First-principles data

* bare Ru(0001) slab, reaction [C4H4S]* + Ru(tmm)(CO)3 → [C4H4S]Ru(tmm)(CO)2* + CO (Ru(tmm)(CO)3 = tricarbonyl(trimethylenemethane)ruthenium) at a full inhibitor layer of thiophene (bound by thiophene → C4H4S*; 2.5 per nm²), less one molecule per cell,, surface cell area 1.57 nm²: rev-vdW-DF2//r2SCAN+rVV10 (remark: not checked against measurements; other bonds change too) ΔE, separated reactants → adsorbed products -2.41 eV, ΔE, separated reactants → separated products -1.17 eV
* cubic yttrium oxide, substitutional Zn on the Y site (Zn_Y), substitutional on Wyckoff site 24d with 6 oxygen atoms around it at a mean 2.28 Å, each species in equilibrium with its pure element: hybrid DFT (HSE06) (remark: a hybrid suits this metal reservoir poorly; not checked against measurements) defect formation energy with E_F halfway between the VBM and CBM 6.87 eV, thermodynamically stable charge state at E_F = E_VBM + E_g/2 -1 e, formation energy (charge +2, Fermi level at VBM) 6.43 eV, formation energy (charge +1, Fermi level at VBM) 7.33 eV, formation energy (charge -1, Fermi level at VBM) 9.70 eV, formation energy (charge -3, Fermi level at VBM) 20.38 eV
* (111)-oriented polar orthorhombic Hf0.5Zr0.5O2 (space group Pca2_1) between short-circuited (0001)-oriented ruthenium electrodes, 4 cation planes thick, ordered alloy, hcp Ru strained to fit the film, abrupt single-domain model, polarization counted from cubic fluorite, at the interface that the polarization points toward: r2SCAN+rVV10 (remark: not checked against measurements) interfacial separation (outermost film cations to first electrode plane) 2.80 Å, rumpling of the electrode's first atomic plane 0.16 Å, total Bader charge in the interface-side half of the electrode slab -0.80 e/nm², ⟨q_Bader⟩ of the film's outermost O atoms -1.27 e, maximum O–cation rumpling at the film's termination (positive for O outward) 0.79 Å
* gallium nitride, Ni at an interstitial site (Ni_i), charge +1, spin 1/2, about Cs symmetry, nucleus: Ga with 4 N at 1.90 to 2.04 Å and 1 Ni at 2.38 Å, 2.38 Å from the atom with the most spin: hybrid DFT (HSE06) integrated spin magnetization in the atom's Voronoi volume 0.000 electrons, integrated s spin density inside the atomic PAW sphere -0.001 electrons, spin-up minus spin-down p occupation in the atom's PAW sphere 0.004 electrons
* reaction Rh(EtCp)(chd)* → Rh(EtCp)* + chd* on Rh(211), chd: 1,3-cyclohexadiene: rev-vdW-DF2 (remark: DFT didn't follow the whole path) length of the breaking Rh-C bond in the transition state 2.62 Å, abs(ν_imag) at the TS, rigid slab 115 cm⁻¹, total net Bader charge of the adsorbed species in the TS geometry -0.17 e, ΔE_ZPE‡ for the forward reaction -0.05 eV
* gas-phase dissociation SnCl3(SMe) → SnCl3 + SMe: r2SCAN-D4//ωB97X-D3(BJ) (remark: not checked against measurements) dissociation energy at 0 K 2.57 eV
* aqueous oxidation of the Si-As bond of Si(OH)3-AsH2 (a cluster model of arsenic-doped silicon) by H2O2, stepwise oxidation mechanism, 3 additional explicit waters, etchant concentration 1 mol/L: ωB97M-V/SMD//B3LYP-D4 (remark: this method missed its lab check; the change with temperature is unreliable) free energy of activation ΔG_act (80 °C, max. rise from reactants or any prior minimum) 107.8 kJ/mol, decadic logarithm of the Eyring–Polanyi rate per bond in s⁻¹ at 80 °C with etchant at 1 mol dm⁻³ -3.1
* 4H-SiC(0001), with one H on each top Si atom, after adsorbing 3.1 HCl per nm², 0.98 nm² supercell: r2SCAN+rVV10 (remark: a rebuilt layer, which a real surface needn't reach; from a provisional projection; on the hexagonally stacked one of this polytype's two terraces) initial mean ICOHP of the C–Si back bonds that survive modification, for surface C that ends up lifted and bonded to 1 added H -7.02 eV, bond-averaged ICOHP after modification between a lifted surface C bound to 1 added H and the Si neighbours to which it is still back-bonded -6.82 eV
* interstitial H at the coincidence interface of NiAl(110) with bcc Ta(110), one impurity atom per 0.70 nm² at the lowest-energy interstitial site, commensurate at 2:3 surface unit cells, relative rotation 0°, Ta slab under 0.1% and 0.1% strain: DFT (r2SCAN) (remark: not checked against measurements; an idealized interface, with no sites tried inside the Ta) energy of the segregated solute minus that of the solute at an interstitial site in bulk NiAl -1.10 eV
* BO adsorbed on Ru/Si-terminated CsCl-type RuSi(110): optB88-vdW//rev-vdW-DF2 (remark: the same calculation in rev-vdW-DF2 missed its lab check) energy of formation from BH3(g), H2O(g) and H2(g) -1.70 eV
* gaseous V(O)Me2⁺, singlet, cation of: dimethyloxovanadium: ωB97X-D3(BJ) Hirshfeld atomic charge of V 0.85 e, Hirshfeld atomic charge of O -0.17 e, Hirshfeld charge on each CH3 ligand 0.16 e
* dissociative electron ionisation of an isolated CF2I2 molecule giving neutral CF2I, I⁺ and 2 outgoing electrons: B2GP-PLYP-D3(BJ)//ωB97X-D3(BJ) (remark: this method's mean absolute error is over its lab check's limit) 0 K thermochemical threshold energy 12.23 eV